Computed values

## Y<sub>4</sub>Ti<sub>3</sub>NiO<sub>12</sub> (P-1, triclinic)
PBE results
remark: not the ground state; doubtful
density of states within about 0.4 eV of the Fermi level: 0.337 states/eV per atom
spin polarisation near the Fermi level: 7.66 %
largest spin moment on one atom: 1.177 μB
energy of mixing from YTiO3 and YNiO3 in the Pnma structure: -97.19 meV/atom

## ScGe (scandium monogermanide) (Cmcm, orthorhombic)
SCAN results
density of states within about 0.2 eV of the Fermi level: 0.472 states/eV per atom
mean Fermi velocity: 4.834 10⁵ m/s

## W<sub>3</sub>MoS<sub>2</sub>Se<sub>6</sub> (P3m1, trigonal)
PBE+D3(BJ) results
lattice constant a: 3.246 Å
lattice constant c: 25.22 Å

## β-molybdenum disilicide (P6<sub>2</sub>22, hexagonal), (0001)-oriented surface, slab thickness = 4.4 Å
PBE results
mean distance to the nearest neighbour: 2.517 Å
distance between the film's outermost nuclei: 2.196 Å
shortest distance between two atoms: 2.517 Å